- KTi2F6 in No. 225: r²SCAN+U maximum local moment m_max 1.29 μB, magnetization 0.26 T, energy change from FM to the most stable non-FM ordering 8 meV per magnetic atom
- Li3AuO in No. 221: HSE06 calculated electronic band gap 1.09 eV